First-principles data

crystal & space group & system & functional & remark & result \\
\hline
GeNb & Pnma, orthorhombic & - & r2SCAN meta-GGA & - & formation energy per atom -0.18 eV atom⁻¹ \\
CCl₂KY₂ & P6₃/mmc, hexagonal & - & r2SCAN meta-GGA & - & bulk modulus B 55 GPa \\
AgAl₂CuTe₄ & I4̄2m, tetragonal & - & HSE06 hybrid DFT & - & formation energy per atom -0.48 eV atom⁻¹ \\
MgN₈Sc₇ & Fm3̄m, cubic & spin-orbit: if heavy & r2SCAN meta-GGA & - & r2SCAN square-wire resistivity ρ (w = 8 nm, T = 300 K, any SOC correction included) 64.7 uOhm cm \\
B₂Ta₅W₄ & Cmmm, orthorhombic & (010)-oriented surface & r2SCAN meta-GGA & - & WF 5.05 eV \\
CN₄Ti₅ & I4/m, tetragonal & - & r2SCAN meta-GGA & - & ρ 5.32 g cm⁻³; ΔE vs. competing phases 1 meV per atom; cohesive energy (E_coh) 6.79 eV atom⁻¹; density of states at the Fermi level 0.38 per eV per atom \\
MgO₈Sc₅ & F4̄3m, cubic & - & r2SCAN meta-GGA & - & mean atomic volume 12.2 Å³/atom \\
ReV₂W & Fm3̄m, cubic & spin-orbit: if heavy & Ziman's formula (on r²SCAN's electron-phonon coupling, with PBEsol's spin-orbit correction) & - & (1/ρ)(dρ/dT) of the phonon-limited resistivity at 300 K in r2SCAN with any SOC correction 0.400 % per K \\
CuO₃Ta & C2/m, monoclinic & (111)-oriented surface & r²SCAN+U & - & E_surf 0.79 J/m² \\
Mg3Ga3N5 & R3m & (10-11) surface & r2SCAN meta-GGA & - & E_surf 1.55 J/m² \\
AcBe₂O₅Sm & C2, monoclinic & (001)-oriented surface & r2SCAN meta-GGA & 4f levels left out & VBM depth below vacuum 3.52 eV \\
HoScHg & Pnma & - & DFT (PBEsol) & - & modulus of elasticity in shear 36 GPa; modulus of elasticity in tension 93 GPa \\